[HSE06-D3(BJ)//r2SCAN+rVV10] Si(111) surface with its remaining dangling bonds terminated by H, reaction SiH2Cl2(g) → SiH2Cl* + Cl* (dissociative adsorption) at two neighbouring top atoms (bare Si and bare Si), 1.15 nm² surface cell (remark: r2SCAN+rVV10 missed its lab check on barriers): activation barrier relative to the adsorbed state = 0.07 eV, transition state energy with respect to the isolated reactants = -0.41 eV, activation energy for the back reaction = 2.33 eV, energetic span of the reaction path (largest rise from any state to a later one) = 0.07 eV
[RPBE//r2SCAN+rVV10] hydroxylated rutile SnO2(110) with 4.7 on-top OH and 4.7 bridging OH per square nanometre, reaction O-H* + O-InMe2* → (O)2InMe* + CH4 (later ligand exchange; following O-H* + InMe3 → O-InMe2* + CH4; the grafted In is bonded to one O and one OH of the surface), 1.29 nm² surface cell (remark: r2SCAN+rVV10 missed its lab check on barriers; sensitive to the slab's thickness): activation barrier = 1.14 eV, reverse activation barrier measured from the adsorbed final state = 1.73 eV